Computed values

- Rb2CaCl2I2 (I4/mmm), +1% biaxial strain in the (001) plane: DFT (PBEsol) (remark: without LO-TO splitting) top zone-centre optical mode 258 1/cm